Computed values

Task: estimate the r2SCAN with semicore states result for an In atom (bonded to 5 O at 2.06 to 2.25 Å) in reduced-density amorphous InGaZnO<sub>4</sub> (ρ = 5.24 g cm⁻³) (defect-free quenched configuration #7) (remark: such values missed their lab check, which had only other elements; a learned potential made the glass).
Answer: ¹¹⁵In quadrupolar coupling constant C_Q 189 MHz